DFT results

Task: estimate the GGA-PBEsol result for WLuMg₂O₆ (C2/m, #12).
Answer: density 7.204 g/cm³, mean distance to the nearest neighbour 1.997 Å, lattice constant a 9.330 Å, lattice constant b 5.700 Å, lattice constant c 5.226 Å and β of the conventional cell 123.4 °

Task: estimate the r²SCAN result for CuNb₃ (Cmmm, #65).
Answer: density 8.623 g/cm³, mean distance to the nearest neighbour 2.708 Å, lattice constant a 3.452 Å, lattice constant b 4.261 Å, lattice constant c 8.962 Å and mean distance from the Nb site to its 14 nearest neighbours 2.994 Å

Task: estimate the r²SCAN result for antiperovskite InTi₃N (-2.4% strain applied along the [001] axis).
Answer: density 6.155 g/cm³, mean distance to the nearest neighbour 2.255 Å, shortest distance from In to its first shell of neighbours 2.945 Å, longest distance from In to its first shell of neighbours 2.998 Å and mean transverse strain 1.261 %
As measured, unstrained InTi3N (cubic, Pm-3m) has a density of 6.15 g/cm³ (X-ray density).

Q: What does GGA-PBEsol give for Hf4WC2N3 (I4mm)?
A: The density is 14.13 g/cm³, the mean distance to the nearest neighbour is 2.212 Å, the lattice constant a is 3.171 Å, the lattice constant c is 22.53 Å and the mean distance from the W site to its 6 nearest neighbours is 2.240 Å.

Q: What does r²SCAN give for MgCu2Zn3Si2 (P3m1)?
A: The density is 5.525 g/cm³, the mean distance to the nearest neighbour is 2.483 Å, the lattice constant a is 3.994 Å, the lattice constant c is 8.784 Å and the mean distance from the Cu site to its 11 nearest neighbours is 2.672 Å.

Q: What does r2SCAN+D3(BJ) give for Zr₆P₃Se₄S₂ (C2/m, #12)?
A: The density is 5.176 g/cm³, the mean distance to the nearest neighbour is 2.608 Å, the lattice constant a is 6.425 Å, the lattice constant b is 11.13 Å, the lattice constant c is 9.390 Å and the β of the conventional cell is 102.9 °.

Task: estimate the GGA-PBEsol result for YCaPTe (R3m, #160).
Answer: density 4.536 g/cm³, mean distance to the nearest neighbour 2.894 Å, lattice constant a 4.159 Å, lattice constant c 21.08 Å and mean distance from the Y site to its 6 nearest neighbours 2.942 Å

Task: estimate the HSE result for NaAgGa2S4 (I-42m).
Answer: density 3.721 g/cm³, mean distance to the nearest neighbour 2.380 Å, lattice constant a 5.280 Å, lattice constant c 12.76 Å and mean distance from the S site to its 4 nearest neighbours 2.463 Å

Q: What does GGA-PBEsol give for Cu₄Zn₂Ni (R3m, #160)?
A: The density is 8.936 g/cm³, the mean distance to the nearest neighbour is 2.505 Å, the lattice constant a is 2.558 Å, the lattice constant c is 43.64 Å and the mean distance from the Zn site to its 12 nearest neighbours is 2.604 Å.

Q: What does HSE06+D3 give for MoF6 (P-31m) (at 2 GPa)?
A: The density is 3.760 g/cm³, the mean distance to the nearest neighbour is 1.819 Å, the shortest distance from Mo to its first shell of neighbours is 1.819 Å and the longest distance from Mo to its first shell of neighbours is 1.819 Å.
Experimentally, MoF6 (orthorhombic, Pnma) at ambient pressure has a density of 3.519 g/cm³ (77.16 K).

Q: What does r2SCAN+rVV10 give for TaMo₂TiTe₈ (P-6m2, #187)?
A: The density is 7.443 g/cm³, the mean distance to the nearest neighbour is 2.758 Å, the lattice constant a is 3.633 Å, the lattice constant c is 28.14 Å and the mean distance from the Te site to its 3 nearest neighbours is 2.758 Å.

Task: estimate the HSE06+D3 result for C₄H₅Cl₃O₃ (P-1, #2) (P = 6 GPa).
Answer: density 2.317 g/cm³, mean distance to the nearest neighbour 1.265 Å and mean distance from the Cl site to its first shell of neighbours 1.743 Å

Q: What does r²SCAN give for Al4Co5 (I4/mmm)?
A: The density is 6.188 g/cm³, the mean distance to the nearest neighbour is 2.430 Å, the lattice constant a is 8.653 Å, the lattice constant c is 2.885 Å and the mean distance from the Al site to its 8 nearest neighbours is 2.534 Å.

Task: estimate the r²SCAN result for Al₄InBAs₆ (Cm, #8).
Answer: density 4.260 g/cm³, mean distance to the nearest neighbour 2.345 Å, lattice constant a 20.67 Å, lattice constant b 3.964 Å, lattice constant c 6.895 Å and β of the conventional cell 109.5 °

Task: estimate the r2SCAN+D3(BJ) result for Pt₃V₂S₆Se₄ (P3m1, #156).
Answer: density 6.817 g/cm³, mean distance to the nearest neighbour 2.434 Å, lattice constant a 3.524 Å, lattice constant c 27.07 Å and mean distance from the V site to its 6 nearest neighbours 2.465 Å

Task: estimate the HSE result for Pb₂ZrBaO₆ (P4mm, #99).
Answer: density 8.155 g/cm³, mean distance to the nearest neighbour 2.212 Å, lattice constant a 4.208 Å, lattice constant c 8.496 Å and mean distance from the Zr site to its first shell of neighbours 2.012 Å